{"formula": "Ag5SnPbO6", "sg": "P312", "case": "uniaxially strained by -0.75% along [11-20]", "xc": "RPBE", "calculated band gap [eV]": 0.00}
{"formula": "Zr9Fe2P4", "sg": "P4/mbm", "xc": "DFT-PBE", "magnetic moment [μB/atom]": 0.00}